Mn5Co3 intermetallic (space group No. 65) by DFT-r2SCAN -> V/N 12.2 Å^3/atom
Rb3Dy2ErS6 (space group C2/m) by r²SCAN+rVV10 -> V/N 26.7 Å^3/atom
Fe2OF2 (space group No. 15) by r²SCAN+U -> V/N 11.7 Å^3/atom
strontium palladium silicide (Sr2Pd4Si3) (space group No. 64) by DFT-r2SCAN -> V/N 18.3 Å^3/atom
AuP2 (space group Cmmm) by DFT-r2SCAN -> V/N 19.1 Å^3/atom
Fe5Pt4Au (space group P4/mmm) by DFT-r2SCAN -> V/N 14.1 Å^3/atom
strontium manganese hafnium nitride (SrMnHf2N4) (space group No. 63) by DFT-r2SCAN -> V/N 13.1 Å^3/atom
Mn5Rh6Ga intermetallic (space group No. 71) by DFT-r2SCAN -> V/N 13.9 Å^3/atom
K5Np2F12 (space group C2/m) by DFT-r2SCAN -> V/N 18.8 Å^3/atom
Sr2ZrWO6 (space group P-1) by r²SCAN+U -> V/N 13.4 Å^3/atom
francium neptunium iodide (Fr2NpI6) (space group No. 225) by r²SCAN+U -> V/N 49.3 Å^3/atom
Nb5VMn4 intermetallic (space group No. 123) by DFT-r2SCAN -> V/N 14.5 Å^3/atom
calcium magnesium platinum germanide (CaMgPt2Ge2) (space group No. 164) by DFT-r2SCAN -> V/N 18.8 Å^3/atom
ScGaMoO6 (space group P42nm) by DFT-r2SCAN -> V/N 11.0 Å^3/atom
Sc2Ag (space group Pnma) by DFT-r2SCAN -> V/N 21.7 Å^3/atom
LaZn3In intermetallic (space group No. 67) by DFT-r2SCAN -> V/N 21.0 Å^3/atom
Ta5Ir4Au intermetallic (space group No. 123) by DFT-r2SCAN -> V/N 16.1 Å^3/atom
Pt2Cu3Ga intermetallic (space group No. 15) by DFT-r2SCAN -> V/N 13.3 Å^3/atom
rubidium magnesium uranium selenide (Rb2MgU2Se6) (space group No. 12) by r²SCAN+rVV10 -> V/N 32.1 Å^3/atom
NaMoTeO6 (space group No. 163) by DFT-r2SCAN -> V/N 13.6 Å^3/atom
RuIr intermetallic (space group No. 187) by DFT-r2SCAN -> V/N 13.8 Å^3/atom
francium nickel selenide (Fr2NiSe2) (space group No. 71) by r²SCAN+rVV10 -> V/N 31.6 Å^3/atom
calcium nickel oxide (CaNi2O4) (space group No. 63) by r²SCAN+U -> V/N 9.9 Å^3/atom
Tl2OsBr6 (space group I4/mmm) by r²SCAN+rVV10 -> V/N 29.3 Å^3/atom